* Cl substituting for Se in free-standing monolayer 1T-HfSe$_2$: HSE06 (remark: a carrier spreads over the cell; such sites, shapes and spins missed their lab check) total magnetic moment (spin only) in charge state 0 1 μ_B, shortest Cl–Hf interatomic distance at charge 0 2.73 Å, net Bader charge of Cl in the 0 charge state -0.75 e